Compound & Functional & Ag 4d contribution to N(E$_F$) in states per eV per Ag atom & Sn 5s contribution to N(E$_F$) in states per eV per Sn atom & Sn 5p contribution to N(E$_F$) in states per eV per Sn atom \\
\hline
orthorhombic Ag$_3$Sn & DFT (r2SCAN) & 0.049 & 0.064 & 0.55 \\